Computed values

According to ωB97M-V/SMD//B3LYP-D4, the aqueous cleavage of the Si-O bond of Si(OSiH3)2(NH2)-OSiH3 (a cluster model of silicon oxynitride) by water (3 further explicit waters, in pure water, associative path) (remark: this method missed its lab check; the change with temperature is unreliable) has a Δ‡G at 80 °C (greatest increase from the reactants or any preceding local minimum) of 95.4 kJ/mol, a common logarithm of the transition-state theory (TST) rate per bond per second in pure water at 80 °C of -1.2, a Δ‡G at 160 °C (greatest increase from the reactants or any preceding local minimum) of 112.9 kJ/mol and a common logarithm of the transition-state theory (TST) rate per bond per second in pure water at 160 °C of -0.7.

At the optB88-vdW//rev-vdW-DF2 level, Zr(CH3)Cp adsorbed on Si-terminated ZrSi2(021) (axes c < a < b) (remark: the same calculation in rev-vdW-DF2 missed its lab check) shows a formation energy w.r.t. Zr(s) + CH$_{4}$(g) + H$_{2}$(g) of 3.49 eV.

At the HSE06 on r2SCAN geometries level, a Zn atom (bonded to 4 O; 3.16 Å from the defect) at an O vacancy holding one H (charge -1; as H on metal; the missing O was bonded to 2 In and 2 Zn; nearest metals Zn at 2.0 Å, Zn at 2.1 Å, In at 2.1 Å, In at 2.3 Å and In at 3.7 Å) in a-InGaZnO (In:Ga:Zn = 5:1:6) (remark: such values missed their lab check; a learned potential made the glass; metals trap two of the electrons, and in HSE06 such forms are almost never as stable as charge +1; includes a lasting rearrangement of the glass) shows an electric quadrupole interaction constant C_Q(⁶⁷Zn) of 13.6 MHz.

At the rev-vdW-DF2//r2SCAN+rVV10 level, the reaction PH2(tBu) → C4H10P* + H* (by P-H scission, with the H going to the surface's O, opening one of the surface's Si-O bonds; PH2(tBu) = (tert-butyl)phosphine) on a-SiO$_{2}$ (4.1 OH/nm²) (1.45 nm² cell) (remark: not checked against measurements; one patch of a glass that a learned potential made; the slab has a lower form) shows an E(adsorbed products) − E(separated reactants) of 0.49 eV.

According to harmonic transition-state theory on RPBE//rev-vdW-DF2, scission of HCN* into CH* and N* on γ-TiAl(110) terminated by Al has a log10 of the forward rate constant in s⁻¹ at 200 °C of 7.2, a log10 of the forward rate constant in s⁻¹ at 300 °C of 8.3, a log10 of the forward rate constant in s⁻¹ at 400 °C of 9.1, a 300 °C reverse rate constant per site at unit coverages, log10(k/s⁻¹) of -2.3 and a log10 of the reactive sticking coefficient at 300 °C of 0.0.

According to scalar-relativistic Hartree-Fock, a two-atom system of uncharged Ni and Zn in free space (lowest electronic state found, head-on collision, by centre-of-mass energy) (remark: not checked against measurements) has a closest-approach distance at 3000 eV of 0.3833 Å.

At the r2SCAN+rVV10 + SOC level, Au atom adsorbed on the surface of a freestanding 1T-HfSe$_{2}$ monolayer (remark: such values missed their lab check) shows a (+/0) defect level above the top of the valence band of 0.57 eV, a (+/0) defect level below the bottom of the conduction band of 0.22 eV, a Fermi-level position of the +1/0 charge-state transition, with the vacuum level as zero of -5.15 eV, a (0/−) defect level above the top of the valence band of 0.75 eV, a (0/−) defect level below the bottom of the conduction band of 0.03 eV and a Fermi-level position of the 0/-1 charge-state transition, with the vacuum level as zero of -4.96 eV.

According to ωB97M-V without VV10//ωB97X-D3(BJ), gaseous TaCl3(OH) (name: trichloro(hydroxo)tantalum) has a dipole moment of 2.80 D.

At the LAK on r2SCAN+rVV10 geometries level, 2H-MoSe2 (P63/mmc) with Ta on 3.12% of the Mo sites (5.0×10²⁰ cm⁻³) (bulk layered crystal, periodic array of neutral dopants, at the undoped r2SCAN+rVV10 lattice, no spin-orbit coupling) (remark: not checked against measurements; the sampled k-points may miss some valleys) shows an E$_{V}$ − E$_{F}$ (undoped host with the same number of holes in jellium) of 0.243 eV.

According to ωB97X-D3(BJ), the gas-phase ligand exchange SiH3N(CH3)2 + Zn(C2H5)2 → SiH3CH2CH3 + Zn(N(CH3)2)(C2H5) has a Δ‡S at 298 K and 1 bar (singlet PES, referenced to separated reactants) of -206.5 J/(mol K) and a ΔZPVE from the separated reactants to the singlet TS of 6.4 kJ/mol.

According to r²SCAN, an added Ba atom in a-SiO$_{2}$ (charge +2, mean over cells) (remark: a learned potential made the glass) has a q$_{Bader}$(Ba) at the starting point of migration of 1.74 e, a net spin moment at the initial site of the migration path of 0 μ_B, a first-neighbor distance of Ba at the starting point of the migration path of 2.73 Å and a strain energy of the glass in the initial state of migration of 1.04 eV.

At the r²SCAN level, Y on Nb's site in ferroelectric LiNbO3 [R3c] shows a shortest Y–O separation, defect charge +4 of 2.10 Å, a distance of the Y atom from the lattice site, charge +4 of 0.30 Å, a shortest Y–O separation, defect charge +2 of 2.12 Å, a distance of the Y atom from the lattice site, charge +2 of 0.21 Å, a shortest Y–O separation, defect charge -1 of 2.13 Å and a distance of the Y atom from the lattice site, charge -1 of 0.06 Å.